Calculated properties

Within rVV10, VTe2 [P-3m1] is found to have a cell length a of 3.753 Å, a lattice parameter c of 6.537 Å, a crystallographic density Dx of 6.377 g cm⁻³ and a nearest-neighbor distance averaged over all atoms of 2.742 Å. In experiments on it, a = 3.689, c = 6.405 Å (CdI2 type).
NbZr2C [Cmcm] (+1% biaxial strain in the (010) plane) was studied in DFT (PBEsol), where its cell volume per atom equals 16.4 Å³ per atom.
Within DFT (PBEsol), ordered TaCuSiAs0.5P0.5 [P4mm] is found to have a second-order elastic constant C33 of 212.8 GPa, a second-order elastic constant C44 of 35.40 GPa, a Hill-averaged Poisson ratio of 0.338, a speed of sound (longitudinal, polycrystalline) of 5.136 km/s, a transverse elastic wave velocity in the polycrystal of 2.538 km/s and a Debye characteristic temperature from elastic data of 350.1 K.
Within PET-OMAD-S (machine-learned potential), CdSnPSb [I212121] is found to have a ΔEf of -0.01 eV per atom.
ordered CGe0.5Si0.5 [P3m1] was studied in DFT (LDA), where its computed energy band gap equals 0.00 eV.
Within GW (G₀W₀@r²SCAN), HgZn3SeTe3 [R3m] (at 1 GPa) is found to have a computed energy band gap of 0.76 eV.
Within r²SCAN+rVV10, Sr2Sb2O2S3 [C2/m] is found to have an electron effective mass m* of 0.38 m₀.
Within PBEsol+DMFT, Heusler TaRu2Al is found to have a largest paramagnetic-state d-shell local moment at long times of 0.057 Bohr magnetons and a largest instantaneous d-electron local moment of 1.436 Bohr magnetons.